crystal & space group & system & method & remark & result \\
\hline
Ca2BiGaO6 & P21/c & La on Ca's site & r²SCAN with HSE06 band edges & further charges may be stable & (+1/0) charge transition level above the VBM 2.72 eV \\
sulvanite-type Cu$_{3}$TaTe$_{4}$(100)/cubic AlP(100) interface & - & - & r²SCAN+rVV10 & - & W$_{sep}$ 0.59 J/m²; interface dipole -0.46 eV \\
PtSn$_{4}$/InGaAs$_{2}$(001) & - & - & r²SCAN with HSE06 band edges & this method failed its lab check & barrier height Φ$_{Bn}$ 0.07 eV; barrier height Φ$_{Bp}$ 0.45 eV \\
PtAu$_{2}$F$_{8}$ & P$\bar{1}$ & Mössbauer signal from 197Au nuclei & r²SCAN+rVV10 & - & electric quadrupole splitting at the gold nucleus -3.89 mm/s; electric field gradient V$_{zz}$ at Au -36.5 ×10²¹ V/m²; EFG asymmetry parameter η at the Au site 0.15 \\
Y3Au2Al4 & C2/m & - & r2SCAN & - & electric field gradient V$_{zz}$ at Au 34.8 ×10²¹ V/m²; EFG asymmetry parameter η at the Au site 0.28; Au quadrupolar coupling magnitude 461 MHz; highest ν$_{NQR}$(Au) 233 MHz \\
Ir$_{2}$MoIn & P4/mmm & - & r2SCAN & - & electric field gradient V$_{zz}$ at Ir 12.5 ×10²¹ V/m²; EFG asymmetry parameter η at the Ir site 0.00; Ir quadrupolar coupling magnitude 247 MHz; highest ν$_{NQR}$(Ir) 124 MHz \\
La$_{4}$PdN$_{2}$ & Cmcm & - & r2SCAN & - & resistivity × MFP, worst axis 94.1 ×10⁻¹⁶ Ω m² \\
IrPSe & Pca2$_{1}$ & Mössbauer signal from 193Ir nuclei & r2SCAN & - & electric quadrupole splitting at the iridium nucleus -0.80 mm/s; electric field gradient V$_{zz}$ at Ir -4.91 ×10²¹ V/m²; EFG asymmetry parameter η at the Ir site 0.62 \\
Mg$_{6}$GeO$_{8}$ & Fm$\bar{3}$m & aluminum incorporated on the germanium sublattice (Al$_{Ge}$), in the growth regime where the defect forms most readily & r²SCAN with HSE06 band edges & further charges may be stable & formation energy at the VBM for charge state 0 1.55 eV; formation energy at the VBM for charge state -1 3.37 eV \\
Sc$_{2}$IrAu & P4/mmm & Mössbauer signal from 193Ir nuclei & r2SCAN & - & electric quadrupole splitting at the iridium nucleus -1.33 mm/s; electric field gradient V$_{zz}$ at Ir -8.61 ×10²¹ V/m²; EFG asymmetry parameter η at the Ir site 0.00 \\
ScTiCr$_{4}$ & I$\bar{4}$m2 & - & r2SCAN & - & elastic anisotropy index Aᵁ 0.68 \\
B11 TiAg & - & neutral missing titanium atom (V$_{Ti}$), Ti-rich & r2SCAN & ends as Ag on Ti's site beside a vacancy of Ag & energy of formation 2.2 eV \\
Cu$_{4}$Au$_{4}$Ga & I4/mmm & - & r2SCAN & - & EFG asymmetry parameter η at the Cu site 0.36; electric field gradient V$_{zz}$ at Au 7.04 ×10²¹ V/m²; EFG asymmetry parameter η at the Au site 0.11 \\
hexagonal GST & - & valence-band holes & HSE06+SOC & - & (S²σ/τ)_max at T = 300 K subject to abs(S) ≥ 100 μV/K 21 ×10¹⁰ W/(m K² s) \\
Hf$_{3}$Zr$_{3}$VBi$_{2}$ & P$\bar{6}$2m & - & r²SCAN+SOC & - & anisotropy constant K 0.022 MJ/m³; E$_{MCA}$ 0.028 meV per magnetic atom \\
RbAu$_{2}$Tl$_{2}$ & C2/m & - & r2SCAN & - & electric field gradient V$_{zz}$ at Au 21.1 ×10²¹ V/m²; EFG asymmetry parameter η at the Au site 0.19 \\